{"formula": "Cu", "sg": "Fm-3m", "case": "B step (close-packed, with a triangular microfacet) on the (111) surface, unreconstructed, one layer high, from the vicinal (775) surface with terraces 13.8 Å wide", "xc": "RPBE on rescaled PBEsol geometries", "remark": "such dipoles came out smaller than the few measured ones", "step dipole moment per repeat unit (positive when it reduces the work function) [D]": 0.127}
{"formula": "pyridine adsorbed on Si(110), with one H on each top Si atom", "case": "adsorbed as the whole molecule, 0.80 per square nanometre", "xc": "RPBE-D3//r²SCAN+rVV10", "remark": "not checked against measurements", "adsorbate binding energy Eb (more negative = stronger binding) [eV]": -0.34}
{"formula": "arsenic-doped 2H-WS2 (P63/mmc) at a doping concentration of 2.3×10²¹ cm⁻³ (6.25% of S sites)", "case": "layered bulk, neutral dopants in a periodic supercell, undoped r2SCAN+rVV10 lattice parameters, without SOC", "xc": "LAK on r²SCAN+rVV10 geometries", "remark": "not checked against measurements", "E_VBM − EF of the pure host at equal hole concentration with a homogeneous compensating background charge [eV]": 0.765}
{"formula": "diamond-cubic germanium", "case": "C-vacancy complex (Va_Ge–C_Ge), total magnetic moment 2 μB for q = -2 and 1 μB for q = -3", "xc": "r²SCAN", "remark": "the spin is unsure; depends on the cell's size; one charge would lose its carrier to a band", "generalised configuration coordinate offset ΔQ between the -2 and -3 charge states [amu^½ Å]": 1.40, "maximum displacement of any atom between the q = -2 and q = -3 geometries [Å]": 0.06}